First-principles data

## wurtzite GaN, Ga_i-In_Ga associate, lowest-energy structure taken separately for each charge
HSE results
remark: not checked against measurements
min eig(Pij), elastic dipole tensor, q = +3, EF − E_VBM = 0 (positive for expansion): 21.4 eV
middle of the three eigenvalues of the elastic dipole P, charge state q = +3, Fermi level pinned at the VBM, P > 0 for expansion: 29.6 eV
most positive principal value of the elastic dipole tensor for charge state +3, Fermi level pinned at the VBM (positive for an expansive defect): 31.8 eV

## 4H-SiC, Sc_Si-Cl_C associate, lowest-energy structure taken separately for each charge
DD-r²SCAN results
remark: not checked against measurements
min eig(Pij), elastic dipole tensor, q = +2, EF − E_VBM = 0 (positive for expansion): 7.2 eV
middle of the three eigenvalues of the elastic dipole P, charge state q = +2, Fermi level pinned at the VBM, P > 0 for expansion: 37.1 eV
most positive principal value of the elastic dipole tensor for charge state +2, Fermi level pinned at the VBM (positive for an expansive defect): 37.1 eV

## polar orthorhombic HfO2 (Pca2_1), Zr_Hf-F_O associate, lowest-energy structure taken separately for each charge
HSE results
remark: not checked against measurements
min eig(Pij), elastic dipole tensor, q = +1, EF − E_VBM = 0 (positive for expansion): -2.4 eV
middle of the three eigenvalues of the elastic dipole P, charge state q = +1, Fermi level pinned at the VBM, P > 0 for expansion: 2.4 eV
most positive principal value of the elastic dipole tensor for charge state +1, Fermi level pinned at the VBM (positive for an expansive defect): 4.1 eV

## zincite (ZnO), V_O-In_Zn associate, lowest-energy structure taken separately for each charge
r²SCAN results
remark: the pair may not be bound; not checked against measurements
min eig(Pij), elastic dipole tensor, q = +3, EF − E_VBM = 0 (positive for expansion): 19.8 eV
middle of the three eigenvalues of the elastic dipole P, charge state q = +3, Fermi level pinned at the VBM, P > 0 for expansion: 27.3 eV
most positive principal value of the elastic dipole tensor for charge state +3, Fermi level pinned at the VBM (positive for an expansive defect): 27.3 eV

## zircon-type HfSiO4, Si_Hf-F_O associate, lowest-energy structure taken separately for each charge
DD-r²SCAN results
remark: not checked against measurements
min eig(Pij), elastic dipole tensor, q = -1, EF − E_VBM = 0 (positive for expansion): 9.4 eV
middle of the three eigenvalues of the elastic dipole P, charge state q = -1, Fermi level pinned at the VBM, P > 0 for expansion: 14.7 eV
most positive principal value of the elastic dipole tensor for charge state -1, Fermi level pinned at the VBM (positive for an expansive defect): 17.3 eV

## α-CaF2, Ta_i center, most stable configuration on the diffusion path
r²SCAN results
remark: the supercell may bias an open shell's anisotropy; not checked against measurements
min eig(Pij), elastic dipole tensor, q = +2, EF − E_VBM = 0 (positive for expansion): 10.4 eV
middle of the three eigenvalues of the elastic dipole P, charge state q = +2, Fermi level pinned at the VBM, P > 0 for expansion: 12.0 eV
most positive principal value of the elastic dipole tensor for charge state +2, Fermi level pinned at the VBM (positive for an expansive defect): 12.0 eV

## hexagonal La2O3, Si_La-Ge_La associate, lowest-energy structure taken separately for each charge
r²SCAN results
remark: not checked against measurements
lowest eigenvalue of the elastic dipole tensor in charge state 0 (positive for lattice expansion): -20.4 eV
second-largest principal component of the elastic dipole tensor for charge state 0 (positive if the defect expands the lattice): -15.0 eV
largest principal value of the elastic dipole tensor in charge state 0 (positive for lattice expansion): 1.3 eV

## theta-Al2O3, N_O-Ga_Al associate, lowest-energy structure taken separately for each charge
HSE results
remark: not checked against measurements
min eig(Pij), elastic dipole tensor, q = +1, EF − E_VBM = 0 (positive for expansion): -4.9 eV
middle of the three eigenvalues of the elastic dipole P, charge state q = +1, Fermi level pinned at the VBM, P > 0 for expansion: 8.9 eV
most positive principal value of the elastic dipole tensor for charge state +1, Fermi level pinned at the VBM (positive for an expansive defect): 14.8 eV

## Si-I, V_Si-Sb_Si associate, lowest-energy structure taken separately for each charge
r²SCAN results
remark: the spin is unsure
min eig(Pij), elastic dipole tensor, q = -1, EF − E_VBM = 0 (positive for expansion): -21.6 eV
middle of the three eigenvalues of the elastic dipole P, charge state q = -1, Fermi level pinned at the VBM, P > 0 for expansion: 0.9 eV
most positive principal value of the elastic dipole tensor for charge state -1, Fermi level pinned at the VBM (positive for an expansive defect): 0.9 eV

## zircon (ZrSiO4), V_O-N_O associate, lowest-energy structure taken separately for each charge
DD-r²SCAN results
remark: the spin is unsure; the pair may not be bound; not checked against measurements
min eig(Pij), elastic dipole tensor, q = -3, EF − E_VBM = 0 (positive for expansion): 5.4 eV
middle of the three eigenvalues of the elastic dipole P, charge state q = -3, Fermi level pinned at the VBM, P > 0 for expansion: 8.0 eV
most positive principal value of the elastic dipole tensor for charge state -3, Fermi level pinned at the VBM (positive for an expansive defect): 19.1 eV

## zinc-blende CdTe (F-43m), W on Cd's site, in its lowest form at each charge
DD-r²SCAN results
remark: not checked against measurements
lowest eigenvalue of the elastic dipole tensor in charge state 0 (positive for lattice expansion): -4.2 eV
second-largest principal component of the elastic dipole tensor for charge state 0 (positive if the defect expands the lattice): -0.4 eV
largest principal value of the elastic dipole tensor in charge state 0 (positive for lattice expansion): -0.4 eV

## sinoite (Si2N2O), Al_Si-Al_Si associate, lowest-energy structure taken separately for each charge
DD-r²SCAN results
remark: the supercell may bias an open shell's anisotropy; not checked against measurements
min eig(Pij), elastic dipole tensor, q = +1, EF − E_VBM = 0 (positive for expansion): 5.7 eV
middle of the three eigenvalues of the elastic dipole P, charge state q = +1, Fermi level pinned at the VBM, P > 0 for expansion: 10.7 eV
most positive principal value of the elastic dipole tensor for charge state +1, Fermi level pinned at the VBM (positive for an expansive defect): 14.2 eV

## ZB InP, C_i center, most stable configuration on the diffusion path
GGA-PBEsol results
remark: a rival form or path lies close; the same calculation in r2SCAN missed its lab check
min eig(Pij), elastic dipole tensor, q = +2, EF − E_VBM = 0 (positive for expansion): 7.8 eV
middle of the three eigenvalues of the elastic dipole P, charge state q = +2, Fermi level pinned at the VBM, P > 0 for expansion: 9.3 eV
most positive principal value of the elastic dipole tensor for charge state +2, Fermi level pinned at the VBM (positive for an expansive defect): 9.3 eV

## cubic Sc2O3 (Ia-3), N_O-Mg_Sc associate, lowest-energy structure taken separately for each charge
r²SCAN results
remark: the supercell may bias an open shell's anisotropy; not checked against measurements
min eig(Pij), elastic dipole tensor, q = +3, EF − E_VBM = 0 (positive for expansion): 5.9 eV
middle of the three eigenvalues of the elastic dipole P, charge state q = +3, Fermi level pinned at the VBM, P > 0 for expansion: 8.6 eV
most positive principal value of the elastic dipole tensor for charge state +3, Fermi level pinned at the VBM (positive for an expansive defect): 12.4 eV

## wurtzite AlN, Sc_Al-Hf_Al associate, lowest-energy structure taken separately for each charge
HSE results
remark: not checked against measurements
min eig(Pij), elastic dipole tensor, q = +1, EF − E_VBM = 0 (positive for expansion): 18.0 eV
middle of the three eigenvalues of the elastic dipole P, charge state q = +1, Fermi level pinned at the VBM, P > 0 for expansion: 20.0 eV
most positive principal value of the elastic dipole tensor for charge state +1, Fermi level pinned at the VBM (positive for an expansive defect): 20.8 eV

## monoclinic ZrO2, Ti_Zr-La_Zr associate, lowest-energy structure taken separately for each charge
r²SCAN results
remark: the supercell may bias an open shell's anisotropy; not checked against measurements
min eig(Pij), elastic dipole tensor, q = -2, EF − E_VBM = 0 (positive for expansion): 9.0 eV
middle of the three eigenvalues of the elastic dipole P, charge state q = -2, Fermi level pinned at the VBM, P > 0 for expansion: 12.6 eV
most positive principal value of the elastic dipole tensor for charge state -2, Fermi level pinned at the VBM (positive for an expansive defect): 24.7 eV